{"compound": "Cu₃NiO₆", "space_group": "Cmmm, orthorhombic", "method": "r2SCAN+U", "interband part of Im ε(ω) at a photon energy of 0.5 eV": 10, "interband part of Im ε(ω) at a photon energy of 0.75 eV": 8.7, "interband part of Im ε(ω) at a photon energy of 1 eV": 13, "interband part of Im ε(ω) at a photon energy of 1.25 eV": 18, "interband part of Im ε(ω) at a photon energy of 1.5 eV": 17, "interband part of Im ε(ω) at a photon energy of 2 eV": 13}
{"compound": "TaW₃", "space_group": "Immm, orthorhombic", "method": "r²SCAN", "interband part of Im ε(ω) at a photon energy of 0.5 eV": 42, "interband part of Im ε(ω) at a photon energy of 0.75 eV": 33, "interband part of Im ε(ω) at a photon energy of 1 eV": 33, "interband part of Im ε(ω) at a photon energy of 1.25 eV": 33, "interband part of Im ε(ω) at a photon energy of 1.5 eV": 30, "interband part of Im ε(ω) at a photon energy of 2 eV": 23}
{"compound": "Pu₂N₂Te", "space_group": "I4/mmm, tetragonal", "method": "r²SCAN", "saturation magnetic polarisation Js [T]": 0.96, "electron spin polarisation at εF [%]": 100}
{"compound": "Sr₂NpO₂N₂", "space_group": "I4/mmm, tetragonal", "method": "HSE", "computed smallest direct gap [eV]": 1.79}
{"compound": "HfNi15Sn4", "space_group": "P4/mmm", "method": "r²SCAN", "absorption cross section per unit volume of a small sphere in water from 400 to 700 nm [μm²/μm³]": 18, "absorption cross section per unit volume of a small sphere in water from 700 to 1350 nm [μm²/μm³]": 2.9}
{"compound": "TiNi₄Ge", "space_group": "C2/m, monoclinic", "method": "r²SCAN", "number of electrons in occupied 4p states per Ge atom": 3.2, "barycentre of the filled part of the Ge 4p band referenced to the Fermi energy [eV]": -4.68}
{"compound": "C₁₆H₁₈Cl₂O₂Sn", "space_group": "P1̄, triclinic", "method": "r2SCAN + SOC", "spin splitting of the valence band [meV]": 0.00, "valence-band spin-splitting strength αv [eV Å]": 0.00, "spin-orbit-induced spin splitting in the conduction band [meV]": 0.00, "conduction-band spin-splitting coefficient α [eV Å]": 0.00}
{"compound": "CsKNaAs", "space_group": "P3̄m1, trigonal", "method": "r2SCAN+rVV10", "zz component of the Cs electric-field-gradient tensor in its principal axis system [×10²¹ V/m²]": -0.39, "EFG asymmetry (Cs)": 0.00, "magnitude of the Cs quadrupole coupling constant [MHz]": 0.033, "position of the highest-frequency peak in the cesium NQR spectrum [MHz]": 0.007, "zz component of the K electric-field-gradient tensor in its principal axis system [×10²¹ V/m²]": -0.75, "EFG asymmetry (K)": 0.00}